First-principles data

| Compound | System | Functional | Remark | Result |
|---|---|---|---|---|
| monoclinic HfO2(-111) hydroxylated to 2.3 bridged and 2.3 terminal OH groups/nm² | O atom (bonded to C; accepting an H bond from O; one of 2 alike) of intact adsorbed Mo(CO)6, adsorbate coverage of 0.76 per nm² | r2SCAN+rVV10 | a bond of the surface opens | bond length O-C 1.15 Å; hydrogen-bond length from H to its acceptor (accepted from O) 2.09 Å; height above the adsorbate-free surface's top heavy atom 2.3 Å |
| amorphous SiO2 with 4.1 OH groups/nm² | O atom (in C7H6O; bonded to C, and to Si of the surface; accepting an H bond from O) of reacted benzaldehyde (inserted into a surface Si-O bond), adsorbate coverage of 0.69 per nm² | r2SCAN+rVV10 | one small patch, and a learned potential made the glass; the surface is metastable, as it has a lower form; other products may be lower | bond length O-C 1.43 Å; bond length O-Si (to the surface) 1.64 Å; hydrogen-bond length from H to its acceptor (accepted from O) 1.85 Å; height above the adsorbate-free surface's top heavy atom -0.9 Å |
| F-terminated amorphous Al2O3 (7.2 F nm⁻²) | O atom (bonded to C, and to Al of the surface) of intact adsorbed CoCp(CO)2, adsorbate coverage of 0.90 per nm² | r2SCAN+rVV10 | one small patch, and a learned potential made the glass; the surface is metastable, as it has a lower form; a bond of the surface opens | bond length O-C 1.18 Å; bond length O-Al (to the surface) 1.99 Å; height above the adsorbate-free surface's top heavy atom 0.2 Å |
| β-Si3N4(0001) with 6.0 F and 6.0 NH per nm² | O atom (in C4H12HfO4; bonded to C and Hf, and to Si of the surface) of reacted Hf(OMe)4 (turned into C4H12FHfO4 (with F from the slab, on Si)), coverage 0.67 per nm² | r2SCAN+rVV10 | other products may be lower | bond length O-C 1.45 Å; bond length O-Hf 2.37 Å; bond length O-Si (to the surface) 1.67 Å; height above the adsorbate-free surface's top heavy atom 0.2 Å |
| (110) surface of molybdenum with a 2×1 superstructure of oxygen in threefold hollows at half-monolayer coverage | O atom (bonded to C) of intact adsorbed CO, adsorbate coverage of 0.89 per nm² | r2SCAN+rVV10 | - | bond length O-C 1.16 Å; height above the adsorbate-free surface's top heavy atom 1.7 Å |
| 4H-SiC | pair made of a titanium substitutional on silicon and interstitial oxygen, 4H structure, net charge 0, Cs-symmetric geometry | DFT-r2SCAN | the structure may be metastable in r2SCAN | bond length O-C (at the defect) 1.402 Å; net spin moment 0 μB |